Simulation summary

crystal, symmetry, system, method, remark, result
the reaction Ni(iPr-amd)2* → Ni(CH3CH(CH3)NC(CH3)NC(CH3)CH3)(iPr-amd)* + H* on Al/Ni-terminated NiAl(110) precovered with 12.2 Al per nm², -, "1.64 nm² cell, iPr-amd: N,N'-diisopropylacetamidinate", rev-vdW-DF2, the surface itself rearranges, C-H distance in the transition state (breaking bond) 1.59 Å; magnitude of the transition state's imaginary frequency (rigid slab) 300 cm-1; net Bader charge on the adsorbate in the transition state -2.39 e
a-InGaZnO (In:Ga:Zn = 2:2:1), -, "O atom (bonded to 1 In and 2 Ga; 3.94 Å from the defect) at interstitial H (charge -1; as H on metal; nearest metals Ga at 1.5 Å, Ga at 2.5 Å, In at 2.6 Å, In at 3.0 Å and In at 3.1 Å)", LAK on r2SCAN geometries, such values missed their lab check; a learned potential made the glass; usually not the lowest form at this charge; includes a lasting rearrangement of the glass, quadrupole coupling C_Q of ¹⁷O 3.00 MHz
gas-phase reaction TiCl3(NHMe) → TiCl3 + NHMe, -, -, a collision-limit estimate on PBE0-D3(BJ), not checked against measurements, log10 of an upper bound on the high-pressure rate constant in s⁻¹ (200 °C) -14.8; log10 of an upper bound on the high-pressure rate constant in s⁻¹ (300 °C) -9.0; log10 of an upper bound on the high-pressure rate constant in s⁻¹ (400 °C) -4.9
gas-phase dissociative ionization e⁻ + Mg(NMe2) → Mg⁺ + NMe2 + 2 e⁻, -, -, B2GP-PLYP-D3(BJ)//ωB97X-D3(BJ), not checked against measurements, thermochemical threshold energy at 0 K 8.85 eV
amorphous SiO2 with 4.1 OH per nm², -, "bis(ethylbenzene)molybdenum adsorbed on a full inhibitor layer of bis(dimethylamino)dimethylsilane (bound by SiMe2(NMe2)2 + H* → SiC4H12N* + C2H7N; 2.1 per nm²), less one molecule per cell,, 1.45 nm² cell", rev-vdW-DF2//r2SCAN+rVV10, not checked against measurements; one patch of a glass that a learned potential made; the reference layer relaxed to a lower form; the slab has a lower form, molecular adsorption energy (negative if bound) -0.85 eV
reaction MoCp(CO)2* → Mo(CO)2* + (Cp)* on Mo(110) precovered with 11.4 O per nm², -, in-plane cell area 1.75 nm², optB88-vdW//rev-vdW-DF2, "this method puts whole depositions too far uphill; the layer rearranges into a higher form than its reference, and a lower one may exist; the layer has a lower arrangement that the search missed", reaction energy (each species adsorbed separately) 1.58 eV
*Al(N(CH3)2)2Cl → *Al(N(CH3)2)2 + *Cl on IrAl(110) (Al/Ir termination), -, -, r2SCAN+rVV10//rev-vdW-DF2, the same calculation in rev-vdW-DF2 missed its lab check, activation barrier from the adsorbed reactant 0.75 eV; energy of the transition state relative to the gas-phase reactant -2.44 eV
isolated system of one neutral carbon atom and one neutral phosphorus atom, -, most stable electronic state found within the spin-unrestricted approach, scalar-relativistic r2SCAN, -, net number of unpaired spins (0.7 Å apart) 1; net number of unpaired spins (0.8 Å apart) 1; net number of unpaired spins (0.9 Å apart) 1; net number of unpaired spins (1 Å apart) 1; net number of unpaired spins (1.1 Å apart) 1; net number of unpaired spins (1.2 Å apart) 1
the gas-phase reaction [ZnCl(OEt)]2 → 2 ZnCl(OEt), -, -, a collision-limit estimate on CCSD(T)//PBE0-D3(BJ), not checked against measurements, log10 of an upper bound on the high-pressure rate constant in s⁻¹ (200 °C) -3.2; log10 of an upper bound on the high-pressure rate constant in s⁻¹ (300 °C) 0.8; log10 of an upper bound on the high-pressure rate constant in s⁻¹ (400 °C) 3.6
wurtzite zinc oxide, "P6₃mc, No. 186", "potassium incorporated on the zinc sublattice, q = -1", r²SCAN, -, Bader charge of Zn (one atom 5.0 Å from the defect's centre) 1.30 e
an isolated pair of neutral Al and I atoms, -, "lowest electronic state found, head-on collision, by centre-of-mass energy", scalar-relativistic r2SCAN, not checked against measurements, distance of closest approach (at 1000 eV) 0.549 Å; distance of closest approach (at 3000 eV) 0.3683 Å
Si32P4O74 supercell representing PSG with Si/P = 8, -, "reaction P-O + H2 → P-H + H-O of one molecule with one P-O bond, P–O scission at a site chosen as representative, 1.57 Å bond, target P bound to 4 O, leaving-group O shared by 1 P and 1 Si with a bridging angle of 153°", rev-vdW-DF2 on r2SCAN+rVV10 geometries, the same calculation in r2SCAN+rVV10 missed its lab check on reaction energies; the glass is a bond-switching model, "reaction energy (from the free gas and the empty glass, negative if favourable) 0.39 eV"